When a surface Hf atom (bonded to 6 O, and to S of the adsorbate; 1.4 Å below the adsorbate-free surface's top heavy atom) beside intact adsorbed thiophene on bare m-HfO2(-111) surface (0.76 nm⁻² coverage) is calculated with HSE06 ΔSCF on r2SCAN+rVV10 geometries (remark: its lab check passed, but had no case like this; less sure for a transition metal in a compound), the XPS chemical shift of Hf 4f7/2 from the substrate component is 0.11 eV.